Calculated properties

Formula  System  Theory  Remark  Result
gaseous SnF4(thf)  name: tetrafluoro(tetrahydrofuran)tin  ωB97M-V without VV10//ωB97X-D3(BJ)  -  μ_tot 7.45 D
amorphous In-Ga-Zn-O (In:Ga:Zn = 3:1:2)  O atom (neighbours Zn at 2.01 Å (which has 5 O), In at 2.06 Å (4 O), In at 2.10 Å (6 O); 2.47 Å from the defect) at an O vacancy holding one H (charge +1; as H on metal; the missing O was bonded to 3 In and 1 Zn; nearest metals Zn at 1.8 Å, In at 2.1 Å, In at 2.5 Å, In at 2.6 Å and Zn at 3.6 Å)  r²SCAN  such values missed their lab check; a learned potential made the glass  nuclear quadrupole coupling constant C_Q of ¹⁷O 4.17 MHz; electric field gradient asymmetry parameter 0.46
WSi2  step along [001] on the (110) surface, C11b structure, unreconstructed, one layer high, from the vicinal (530) surface with terraces 9.1 Å wide  r²SCAN+rVV10 on rescaled PBEsol geometries  such dipoles came out smaller than the few measured ones  electric dipole moment of one repeat length of step (positive for work function change ΔΦ < 0) -0.676 D
third transition state of H3PO4-aided water attack on the silicon nitride model cluster SiF3-NHSiH3 in aqueous solution (Si–N cleavage pathway)  3 further explicit waters, etchant at 1 mol/L, associative path; at this point: Si-O forms  B3LYP-D4/C-PCM  -  Si-N bond distance (bond to the leaving group) 1.921 Å; unsigned wavenumber of the imaginary mode 84 1/cm; interatomic distance r(Si-O) for the developing bond 2.874 Å; ∠(forming bond, bond to LG) 91 degrees
amorphous In-Ga-Zn-O (In:Ga:Zn = 1:3:2)  O atom (bonded to 2 In and 1 Ga; 2.57 Å from the defect) at an O vacancy (charge +2; the missing O was bonded to 1 In and 2 Ga; nearest metals Ga at 2.3 Å, In at 2.3 Å, Ga at 2.8 Å, Ga at 3.2 Å and Ga at 3.2 Å)  r²SCAN  such values missed their lab check; a learned potential made the glass  nuclear quadrupole coupling constant C_Q of ¹⁷O 6.60 MHz; electric field gradient asymmetry parameter 0.85
α-cristobalite SiO2(101) at a coverage of 4.9 NH2 nm⁻²  band of the symmetric N-H stretch of hydrogen-bonded NH2 bonded to Si (one mode per cell) at the reacting site after the step N-H* + Hf(NEtMe)4 → N-Hf(NEtMe)3* + HNEtMe, 1.6 nm² surface cell  GGA-PBEsol  not checked against measurements; one of several forms of this termination; the product may have lower forms; rough, from few k-points  IR band intensity per simulation cell (sum over both field directions parallel to the surface) 210 km/mol
amorphous Al2O3 surface bearing 7.2 OH groups per nm²  reaction O-H* + WF6 → O-WF5* + HF at a full inhibitor layer of acetic acid (bound by AcOH + OH* → C2H3O2* + H2O; 5.4 per nm²), less one molecule per cell,, 1.11 nm² supercell, gas pressure 10 Pa  transition-state theory on rev-vdW-DF2//r²SCAN+rVV10  not checked against measurements; one patch of a glass that a learned potential made; the reference layer relaxed to a lower form; the slab has a lower form; with estimated vibrations  log10 of the net rate per site in s⁻¹ at 250 °C, ignoring competing reactions -14.2; log10 of the net rate per site in s⁻¹ at 400 °C, ignoring competing reactions -11.2; log10 of the net rate per site in s⁻¹ at 550 °C, ignoring competing reactions -9.2
bare (0001) β-Si3N4  surface Si atom (bonded to H and 3 N; 0.2 Å below the adsorbate-free surface's top heavy atom; one of 2 alike) beside reacted SiH4 (split into SiH3 (on N and Si) and H (on Si)), surface coverage 0.67 nm⁻²  r²SCAN ΔSCF on r²SCAN+rVV10 geometries  its lab check passed, but had no case like this; the surface is metastable, as it has a lower form; other products may be lower  Si 2p3/2 XPS peak position on a binding-energy scale zeroed at the adsorbate-free surface's vacuum level and calibrated with one measured line 107.23 eV; Si 2p3/2 chemical shift referenced to the substrate's own Si 2p3/2 line 0.42 eV; initial-state component of the Si 2p3/2 binding energy shift with respect to the substrate line 0.28 eV; Si 2p3/2 XPS shift due to final-state effects, measured from the substrate's own peak 0.14 eV
wurtzite GaN with La on 16.7% of the cation sites  (0001) film at 0% biaxial strain, one quasi-random Ga40La8N48 cell, lowest unconstrained path found for polarization reversal in 48 formula units  GGA-PBEsol  not checked against measurements  energy barrier to polarisation reversal, ΔE_b 64.3 meV per formula unit
bare Ru(0001) slab  RuO4 adsorbed on a full inhibitor layer of butylamine (bound by BuNH2 → C4H10N* + ½ H2; 2.5 per nm²), less one molecule per cell,, surface cell area 1.57 nm²  rev-vdW-DF2//r²SCAN+rVV10  not checked against measurements; a better pose may have been missed; the adsorbed precursor has a lower state, perhaps behind a barrier  ΔE_ads for the molecularly adsorbed state (negative = stable) -4.31 eV
gas-phase reaction [GeI2]2 → 2 GeI2  -  a collision-limit estimate on ωB97M(2)//PBE0-D3(BJ)  not checked against measurements  maximum possible log10 k∞ at 200 °C, k∞ in s⁻¹ 8.9; maximum possible log10 k∞ at 300 °C, k∞ in s⁻¹ 10.7; maximum possible log10 k∞ at 400 °C, k∞ in s⁻¹ 11.9
low-density a-InGaZnO4 (ρ = 5.53 g/cm³)  H atom (neighbours Zn at 1.73 Å (which has 4 O), Zn at 1.76 Å (3 O); nearest O at 2.38 and 2.59 Å) at interstitial H (charge 0; as H on metal; nearest metals Zn at 1.7 Å, Zn at 1.8 Å, Ga at 2.6 Å, Ga at 3.3 Å and Zn at 3.3 Å)  r²SCAN  a learned potential made the glass; this form is never the stable one in HSE06  ¹H isotropic hyperfine coupling constant 603 MHz; weakest principal hyperfine coupling to the hydrogen-1 nucleus 601 MHz; intermediate-magnitude principal value of the ¹H hyperfine tensor 603 MHz; principal value of A(¹H) with the largest magnitude 604 MHz
the gas-phase reaction AsH2(OEt) → AsH + EtOH  -  transition-state theory on CCSD(T)//PBE0-D3(BJ)  not checked against measurements; the products need a change of spin  lg(k∞/s⁻¹) at T = 200 °C -9.7; lg(k∞/s⁻¹) at T = 300 °C -5.6; lg(k∞/s⁻¹) at T = 400 °C -2.7
bare Mo(110) slab  reaction Ru(EtCp)(NC4H4) → Ru(EtCp)* + NC4H4* (Ru(EtCp)(NC4H4) = (ethylcyclopentadienyl)(pyrrolyl)ruthenium), 1.12 nm² supercell, gas pressure 10 Pa  transition-state theory on optB88-vdW//r²SCAN+rVV10  r2SCAN+rVV10 missed its lab check on sticking probabilities; a higher saddle may lie on the way; the adsorbed molecule has a nearly broken bond  base-10 logarithm of the unimolecular rate constant from the adsorbed state in s⁻¹ at 250 °C 9.3
Cl-for-O substitution in amorphous Ga-Zn oxide with 1 Ga to every 5 Zn  averaged over sites, Fermi level at E_C, chemical potentials from ½Cl2 and ½O2  DD-PBE0  a learned potential made the glass; not checked against measurements  formation energy in charge state +1 2.46 eV
monoclinic ZrO2  diffusion of interstitial Ga, path: the lowest for long-range travel along one line, charge +1  HSE  a rival form or path lies close; not checked against measurements  lowest principal value of the migration dipole tensor, P_saddle − ⟨P_ground⟩ with the ground state averaged over its orientations (positive when it dilates the lattice) -0.3 eV; intermediate principal value of the saddle-point elastic dipole tensor relative to the orientation-averaged ground state (positive = expansive) 14.0 eV; ΔP_max, largest principal elastic dipole of the transition state after subtracting the orientation-averaged ground-state dipole (positive for dilatation of the crystal) 19.1 eV